DFT results

the Ru(CH2CHCHCH2)(PhEt)/purge/(CH3)2NNH2/purge sequence for thermal Ru ALD on Ru(0001) (doses: 10 Pa for 2 s then 100 Pa for 10 s, with 5 s purges, PhEt: ethylbenzene) was studied in a mean-field microkinetic model on optB88-vdW//rev-vdW-DF2 (worse than guessing on published processes) (remark: this model missed its lab check; the precursor already loosens a ligand as it lands; the model has no sink for the precursor's carbon, so any that stays limits growth; no growth of Ru, with solid C favoured; that may be false, as this functional puts deposition too far uphill; may be a numerical spike), where its net Ru growth per cycle (300 °C) equals 0.00 atoms/nm².

thermal ALD of RuSi on Ru/Si-terminated CsCl-type RuSi(110) from [RuCl2(CO)3]2, then SiH4 (doses: 10 Pa for 2 s then 100 Pa for 10 s, with 5 s purges) was studied in a mean-field microkinetic model on RPBE//rev-vdW-DF2 (worse than guessing on published processes) (remark: this model missed its lab check; growth from the precursor alone may be false; the model has no sink for the precursor's carbon, so any that stays limits growth; some by-products' volatility is assumed; unlimited, CVD-like growth from an endless supply of gas, off the film's composition; the amount may depend on the film's assumed reach), where its net Ru growth per cycle (400 °C) equals 35 atoms/nm² and its net Si growth per cycle (400 °C) equals 52 atoms/nm².